Computed values

compound	space group	method	remark	ΔEf [eV/atom]
ordered LiGaS₁.₅Se₀.₅	R3m, rhombohedral	r²SCAN+D3(BJ)	-	-0.62
ordered Cd₀.₂₅Hg₀.₅Zn₀.₂₅Te	R3m, rhombohedral	r2SCAN	-	-0.36
CdIn2S2Se2	C2	PBEsol	-	-0.57
HfPdCuSi₂	I-4m2, tetragonal	r²SCAN-L	-	-0.49
CaCuNiP2	I-4m2	optB88-vdW	-	-0.74
CsPb2F5	I4/mmm	PET-MAD-S 1.6+D3(BJ) (machine-learned potential)	-	-2.68
Hg₇S₂Se₂Te₃	R3m, rhombohedral	PBEsol+D3(BJ)	doubtful: it includes the strain energy of another functional's geometry	-0.08
CaIrCu	Imma, orthorhombic	LAK	doubtful: it includes the strain energy of another functional's geometry	-0.39